First-principles data

Task: estimate the B3LYP-D4/C-PCM with no outer waters result for [Ga(C$_{3}$H$_{4}$N$_{2}$)$_{2}$(OH)(H$_{2}$O)$_{3}$]2+ in water (octahedral, singlet, ligand bound by 2 ring N, protonated at ring N ×2; ligand, in any protonation state: imidazole).
Answer: shortest bond length from Ga to the ligand's ring N 2.016 Å, longest bond length from Ga to the ligand's ring N 2.027 Å, Ga–O(hydroxide) bond distance 1.872 Å, distance from Ga to the nearest coordinated water oxygen 2.107 Å and greatest gallium–oxygen bond length to an aqua ligand 2.130 Å